When F at an interstitial site in rhombohedral perovskite LaAlO$_3$ is calculated with DD-RSH-CAM, the shortest F–Al bond length, q = +1 is 1.92 Å and the shortest F–Al bond length, q = -1 is 2.04 Å.